compound  system  method  remark  result
Si2H6(a) → SiH3SiH2(a) + H(a) on the Ru(10-15) surface with a preadsorbed silicon density of 5.9 atoms/nm²  1.35 nm² cell  RPBE//rev-vdW-DF2  not checked against measurements; an adsorbate has partly split; an adsorbed state may be short-lived; it may split as it lands  Δ_rE for separately adsorbed species -0.98 eV
the reaction RhCl(CO)2* + Si* → Rh(CO)2* + SiCl* on Rh(100)  -  rev-vdW-DF2  this method puts whole depositions too far uphill  Δ_rE for separately adsorbed species -0.25 eV
reaction Ni(iPr-dad)* → Ni(CH3CH(CH3)NCHCHNC(CH3)CH3)* + H* on Al-terminated Ni2Al3(10-11)  iPr-dad: 1,4-diisopropyl-1,4-diazabutadiene  rev-vdW-DF2  this method puts whole depositions too far uphill  Δ_rE for separately adsorbed species 0.18 eV
reaction ZrCl4* + AlI2* → AlClI2* + ZrCl3* on Al-terminated D023-ZrAl3(110)  -  rev-vdW-DF2  this method puts whole depositions too far uphill  Δ_rE for separately adsorbed species 0.55 eV
InGaZnO4 (amorphous)  reaction Ga-O + HCl → Ga-Cl + H-O of one molecule with one Ga-O bond, at one 1.92 Å bond picked as typical, with the attacked Ga bonded to 5 O, and the leaving O to 1 Ga, 2 Zn and 1 In at angles of 102°, 105° and 109° to the bond  rev-vdW-DF2 on r2SCAN+rVV10 geometries  the same calculation in r2SCAN+rVV10 missed its lab check on reaction energies; a learned potential made the glass; other bonds change too; the search is unsure in glasses with a metal; the molecule falls apart with no barrier; the attacked bond doesn't fully break; includes a lasting rearrangement of the glass  Δ_rE relative to the infinitely separated molecule and glass, negative if exoergic 1.34 eV
α-cristobalite SiO2(101) with 4.9 Q3 silanols per nm²  etch step (*CH2)2(*O)SiF + HF(g) + NH3(g) → (*CH2)(*O)SiF2 + *CH3 + NH3(g) (HF breaking the Si-C back bond, with NH3 as the proton's relay; CH2 in place of two of the site's O neighbours), 1.63 nm² cell  ωB97M-V//r2SCAN+rVV10 with a CCSD(T) cluster correction  not checked against measurements  energy of reaction between the separated reactants and the separated products -0.99 eV; E(adsorbed products) − E(separated reactants) -1.18 eV; energy to desorb the gaseous product 0.19 eV
splitting of Al(CH3)3Cl* into co-products Al(CH3)2Cl* and CH3* on the (321) face of molybdenum  -  optB88-vdW//rev-vdW-DF2  this method puts whole depositions too far uphill  Δ_rE for separately adsorbed species -1.38 eV
reaction MoH(Cp)* → MoH* + (Cp)* on Si-terminated Mo5Si3(110)  -  optB88-vdW//rev-vdW-DF2  this method puts whole depositions too far uphill  Δ_rE for separately adsorbed species 2.42 eV